AM05 predicts that ordered Hg0.5Zn0.5S0.5Se0.5 (110) (P2221) (d_slab = 4.1 Å) has an ionization potential of 5.64 eV. r2SCAN meta-GGA predicts that Nb2Mn3Si (P63/mmc) has a mean atomic volume of 13.5 Å^3/atom. DFT (PBEsol) gives MgZr2 (10-11) (C2/m) (d_slab = 8.2 Å) a DOS within ~0.2 eV of EF of 1.231 states/eV per atom. HSE06 hybrid DFT predicts that neutral Pt_S in a sheet of PtS2 (36-site supercell, μ_S at the S-rich limit) has an energy of formation of 3.18 eV.